| formula | symmetry | method | remark | ballistic conductance per area (across the (111) plane) [×10¹⁵ S/m²] | ballistic conductance per area (mean over all planes) [×10¹⁵ S/m²] |
|---|---|---|---|---|---|
| FeB-type hafnium monosilicide | No. 62 | GGA-PBEsol | not checked against measurements | 0.249 | 0.245 |